Calculated properties

According to r2SCAN+rVV10, BaLaAuTeS2 (Cmcm, No. 63) (remark: has imaginary modes; without LO-TO splitting) has a highest phonon wavenumber at q = 0 (without LO–TO splitting) of 250 cm-1.

According to DFT-r2SCAN, ErPt3 (Pm-3m) (remark: without LO-TO splitting) has a highest phonon wavenumber at q = 0 (without LO–TO splitting) of 165 cm-1.